* rhombohedral CdAlSbS (R3m): HSE magnetic moment 0.00 μB/atom
* monoclinic PbHg2I6 (C2/c): r²SCAN+rVV10 average volume per atom 41.4 Å3/atom
* hexagonal Tb5Ge3C (P6_3/mcm), (10-11) facet: r²SCAN (remark: perhaps lowered by a distortion) E_surf 1.07 J m⁻²
* cubic Co10AlB3 (Fm-3m), (111) facet: r²SCAN hydrogen adsorption energy calculated with the r²SCAN functional -0.859 eV, *CO adsorption energy ΔE from r2SCAN -2.14 eV, E_ads(H) − E_ads(CO) (r²SCAN) 1.28 eV
* ScIrCu (Imma), (112) surface: r²SCAN E_surf 1.90 J m⁻²
* cubic CaY16Zn7S32 (P-43m), (100) facet: r²SCAN E_surf 0.56 J m⁻²
* cubic Nd4RuAl (F-43m): r²SCAN+rVV10 average volume per atom 27.2 Å3/atom
* orthorhombic Si2Te (Cmcm): r²SCAN+rVV10 area-normalized exfoliation energy 20.3 meV/Å², single-layer E_vac − E_VBM (E_vac − E_F for a metal) 4.15 eV, net magnetic moment per unit area of a freestanding monolayer 0 μB per nm², computed band gap shift of the free-standing single layer relative to the bulk 0.00 eV, ΔE_vac across an isolated layer 0.00 eV